Computed values

| crystal | symmetry | theory | magnetic moment [μB/atom] |
|---|---|---|---|
| Pd2B | Pnnm | r²SCAN | 0.00 |
| ZrScTe3 | R3m | r²SCAN | 0.00 |
| Bi2Mn2CaSrH2 | P3m1 | HSE06 | 0.00 |
| ScSe2 | C2/m | r2SCAN+rVV10 | 0.00 |
| AcCrO3 | Pm-3m | PBEsol | 0.00 |
| orthorhombic Mo3Sc2O12 | - | r²SCAN | 0.00 |
| MnO2 | Pbcn | r2SCAN+U | 0.00 |
| KScVO4F | Pna21 | r²SCAN | 0.00 |
| Ge2Te3 | P-31m | r2SCAN+rVV10 | 0.00 |
| Si2CN4 | Cmc21 | r²SCAN | 0.00 |
| RhSr2 | I4/m | r²SCAN | 0.00 |
| Al2Ag | Fm-3m | r²SCAN | 0.00 |
| Ga2CoS4 | I-4 | HSE06 | 0.00 |
| TaAlZn2N4 | I-42m | HSE06 | 0.00 |
| CsTi2SbO6 | P-3 | r²SCAN | 0.00 |
| SbAsTe3 | Pnma | r2SCAN+rVV10 | 0.00 |